First-principles data

We ran DFT (r2SCAN) on hexagonal Al2 C1 (space group P6₃/mmc) and found that its calculated density is 2.78 g/cm^3, its E_hull (compound itself excluded from the hull) is 101 meV per atom and its atomization energy per atom is 5.00 eV/atom. When SrIn2P2 (space group P63/mmc) is calculated with hybrid DFT (HSE06), the high-frequency dielectric constant is 9.64, the min. optical phonon freq. (Γ point) is 38 cm-1 and the highest phonon frequency at Γ with the non-analytical term correction is 319 cm-1.